r2SCAN meta-GGA gives tetragonal La4PS3 [I4/mmm] a ΔHf of -2.32 eV per atom.